{"formula": "monoclinic zirconia", "case": "Moᵢ", "xc": "r2SCAN meta-GGA", "Bader charge of the Mo atom (defect charge -2) [e]": 0.51}